{"compound": "(101) surface of α-cristobalite SiO2 with a single-silanol density of 4.9 nm⁻²", "system": "etch step (*O)3Si(NH2) + HCl(g) → (*O)2SiCl(NH2) + *OH (HCl breaking the Si-O back bond), simulation box with 1.63 nm² in-plane area", "method": "r2SCAN+rVV10", "remark": "so low a frequency is only rough", "lower bound on the imaginary frequency of the transition state [1/cm]": 69}